Simulation summary

Compound; Symmetry; Functional; Remark; Result
orthorhombic Zn2CdHgS3Se; Amm2, No. 38; DFT-HSE06; -; "max. Γ phonon freq. (computed cell) 302.1 cm^-1; E_mix (ref. Cd3HgS3Se and Zn3HgS3Se, both Amm2) 10.01 meV/atom"
rhombohedral MnO; R3m, No. 160; rigid-ion Morse (force field); doubtful: it relaxed to a cell whose proportions differ from the given one's by over 8%; max. Γ phonon freq. (computed cell) 547.5 cm^-1
orthorhombic SrCdF4; Cmc21, No. 36; DFT-PBEsol; -; max. Γ phonon freq. (computed cell) 457.4 cm^-1
trigonal TlInS; P3m1, No. 156; DFT-r2SCAN; -; "max. Γ phonon freq. (computed cell) 208.3 cm^-1; E_mix (ref. In2S and Tl2S, both P-3m1) -11.81 meV/atom"
orthorhombic HgCd3O4; Pmmm, No. 47; DFT-PBEsol; -; max. Γ phonon freq. (computed cell) 409.9 cm^-1
monoclinic ScCuAl2; C2/m, No. 12; PET-MAD-S 1.6 (machine-learned potential); -; max. Γ phonon freq. (computed cell) 375.5 cm^-1
hexagonal LiBaP; P-6m2, No. 187; DFT-PBEsol; -; max. Γ phonon freq. (computed cell) 384.1 cm^-1
cubic NbRu2In; Fm-3m, No. 225; MACE-MPA-0 (machine-learned potential); -; max. Γ phonon freq. (computed cell) 226.2 cm^-1